{"formula": "SrMo6Te6", "sg": "No. 174", "xc": "r2SCAN+rVV10", "V/N [Å³ per atom]": 26}
{"formula": "Ba3Pt2Sb4", "sg": "No. 12", "xc": "r2SCAN+rVV10", "average atomic basin volume of barium from Bader analysis [Å^3]": 27.9, "average atomic basin volume of platinum from Bader analysis [Å^3]": 30.8, "average atomic basin volume of antimony from Bader analysis [Å^3]": 33.6}
{"formula": "Cs3Cd2InBr8", "sg": "No. 164", "xc": "r2SCAN+rVV10", "average atomic basin volume of cesium from Bader analysis [Å^3]": 43.0, "average atomic basin volume of cadmium from Bader analysis [Å^3]": 21.6, "average atomic basin volume of indium from Bader analysis [Å^3]": 27.2, "average atomic basin volume of bromine from Bader analysis [Å^3]": 44.4}
{"formula": "TbNi12B6", "sg": "R-3m", "xc": "r²SCAN", "width of the hyperbolic region [eV]": 0.00, "average interband ε₂ between 800 and 2500 nm": 44}